hexagonal Al3Ni2Y (P6/mmm); r2SCAN; theoretical density 5.07 g/cm3; crystal binding energy relative to isolated atoms 4.70 eV atom⁻¹; total density of states (TDOS) at EF 0.473 per eV per atom
monoclinic AsSb2Se2 (C2/m); r²SCAN+D4; theoretical density 5.90 g/cm3; E_hull (compound itself excluded from the hull) -3 meV per atom
scheelite-type O4VY; r2SCAN; theoretical density 4.78 g/cm3; E_hull (compound itself excluded from the hull) 24 meV per atom; crystal binding energy relative to isolated atoms 6.63 eV atom⁻¹; vs observed: O4VY (I41/amd): density 4.22 g/cm³ (298 K)
cubic Cl6Cs2LiTb (Fm-3m); r²SCAN+rVV10; theoretical density 3.80 g/cm3; E_hull (compound itself excluded from the hull) -27 meV per atom